DFT (PBE) run on CMoNTi in R3m, No. 160 finished: density of states within about 0.2 eV of the Fermi level = 0.393 states/eV per atom, mean Fermi velocity = 5.170 10⁵ m/s
PET-OMAD-S (machine-learned potential) run on AuLuSn in F4̄3m, No. 216 finished: energy of formation = -0.82 eV per atom
DFT (PBEsol) run on AsGa₂InSb₂ in I4̄m2, No. 119, at the lattice parameters of InGa₂PSb₂ finished: elastic constant C44 = 34.46 GPa, Poisson's ratio (Hill average) = 0.308, longitudinal speed of sound in a polycrystal = 4.125 km/s, transverse speed of sound in a polycrystal = 2.175 km/s, elastic Debye temperature = 240.2 K
DFT (PBEsol) run on KLaZr2O6 in P4/mmm finished: mean electron mass = 0.56 electron masses
PET-OMat-S (machine-learned potential) run on AlHfLuNb in Pmm2, No. 25 finished: energy of formation = -0.03 eV per atom
DFT (PBE) run on CePb2TaO6 in R3 finished: net moment = 0.10 μB per atom
HSE06 hybrid DFT run on AlGaInP₃ in P3m1, No. 156 finished: computed band gap = 2.02 eV
GFN1-xTB (tight binding) run on GeN₈Si₄Zr in I4̄, No. 82, +0.8% (001) biaxial strain finished: energy relative to the unstrained cell = 0.765 meV/atom, mean in-plane stress, positive in tension = 1.364 GPa
DFT (PBEsol) run on LaO₆Pb₂Ta in C2/m, No. 12 finished: energy of formation = -2.38 eV per atom
MACE-MPA-0 (machine-learned potential) run on Li₃Te₃Tl in Pm3̄m, No. 221 (remark: without LO-TO splitting) finished: top optical phonon = 158 cm⁻¹
DFT (PBEsol) run on ordered Si₀.₅Sn₀.₅ in P3̄m1, No. 164 finished: mean Fermi velocity = 4.810 10⁵ m/s, shear modulus (Hill average) = 19.24 GPa, Young's modulus (Hill average) = 51.76 GPa, elastic constant C11 = 71.55 GPa, elastic constant C12 = 46.09 GPa, elastic constant C13 = 38.57 GPa
r2SCAN meta-GGA run on ordered ZrS₁.₅Se₀.₅, sheet, +1.6% equibiaxial in-plane strain finished: energy relative to the unstrained cell = 6.842 meV/atom, mean in-plane stress, positive in tension = 1.812 N/m